Calculated properties

- Ni3MnFe (Cmcm), at 7.5 GPa: r2SCAN longest Mn–X distance (X = first-shell neighbor) 2.658 angstrom, volume change -3.819 %
- Fe2PdMn6 (C2/m), -0.8% biaxial strain in the (001) plane: PBEsol (remark: not the ground state; doubtful) longest Mn–X distance (X = first-shell neighbor) 2.799 angstrom, strain component in the direction normal to (001) 0.695 %
- CrB-type MnB, +1.6% biaxial strain in the (010) plane: PBEsol longest Mn–X distance (X = first-shell neighbor) 2.170 angstrom, strain component in the direction normal to (010) -0.889 %
- AlCo4Mn3 (Cmmm), +1.5% biaxial strain in the (001) plane: PBEsol longest Mn–X distance (X = first-shell neighbor) 2.444 angstrom, strain component in the direction normal to (001) -1.498 %
- MnS6F2 (C2/m), -2.4% biaxial strain in the (010) plane: r²SCAN+rVV10 longest Mn–X distance (X = first-shell neighbor) 2.137 angstrom, strain component in the direction normal to (010) 2.164 %
- MnB4 (Pnnm), -0.75% uniaxial strain along [001]: PBEsol longest Mn–X distance (X = first-shell neighbor) 2.223 angstrom, avg. transverse strain εT 0.124 %
- Pt3Fe4Mn (Pm), +2% biaxial strain in the (001) plane: PBEsol longest Mn–X distance (X = first-shell neighbor) 2.719 angstrom, strain component in the direction normal to (001) -1.245 %
- Ni2Mn3Cr (Amm2), +1.6% biaxial strain in the (001) plane: r2SCAN longest Mn–X distance (X = first-shell neighbor) 2.511 angstrom, strain component in the direction normal to (001) -1.415 %
- MnFe3Al2 (Cmmm), at 2 GPa: PBEsol longest Mn–X distance (X = first-shell neighbor) 2.436 angstrom, volume change -0.943 %
- MnBa2Se4 (Fmmm): r2SCAN (remark: not the ground state) longest Mn–X distance (X = first-shell neighbor) 2.572 angstrom
- Mn2Co3Si (Cmmm), +1.5% biaxial strain in the (001) plane: PBEsol longest Mn–X distance (X = first-shell neighbor) 2.839 angstrom, strain component in the direction normal to (001) -1.556 %
- IrMn3Ti2Hf2 (Pmmm), +0.8% biaxial strain in the (100) plane: PBEsol longest Mn–X distance (X = first-shell neighbor) 2.675 angstrom, strain component in the direction normal to (100) -0.589 %
- Ga9Mn3Y (C2/m), -1.5% uniaxial strain along [001]: PBEsol longest Mn–X distance (X = first-shell neighbor) 2.754 angstrom, avg. transverse strain εT 0.571 %
- Ni10Mn (C2/m), +2.4% uniaxial strain along [010]: PBEsol longest Mn–X distance (X = first-shell neighbor) 2.489 angstrom, avg. transverse strain εT -0.832 %
- Ga2Mn2Sc2C (C2/m), at 20 GPa: PBEsol longest Mn–X distance (X = first-shell neighbor) 1.779 angstrom, volume change -10.70 %
- Mn3B4 (Immm), at 16 GPa: r2SCAN longest Mn–X distance (X = first-shell neighbor) 2.315 angstrom, volume change -5.944 %
- IrMn2 (C2/m), at 9 GPa: r2SCAN longest Mn–X distance (X = first-shell neighbor) 2.721 angstrom, volume change -2.567 %
- Fe2Mn (Fmmm), +1.6% biaxial strain in the (001) plane: PBEsol longest Mn–X distance (X = first-shell neighbor) 2.433 angstrom, strain component in the direction normal to (001) -1.157 %
- PdCo3Mn (Imm2), -2.4% biaxial strain in the (010) plane: PBEsol (remark: doubtful) longest Mn–X distance (X = first-shell neighbor) 2.530 angstrom, strain component in the direction normal to (010) 2.827 %
- Ni4Co2FeMn (Pmm2): r2SCAN longest Mn–X distance (X = first-shell neighbor) 2.556 angstrom
- MnTiTe4 (C2/m), +1.6% biaxial strain in the (100) plane: r²SCAN+rVV10 longest Mn–X distance (X = first-shell neighbor) 2.759 angstrom, strain component in the direction normal to (100) -1.931 %
- CoPtFe5Mn (Amm2): PBEsol longest Mn–X distance (X = first-shell neighbor) 3.021 angstrom
- Mn2VZrHf2Si4 (Cm), +0.8% uniaxial strain along [010]: r2SCAN longest Mn–X distance (X = first-shell neighbor) 2.389 angstrom, avg. transverse strain εT -0.273 %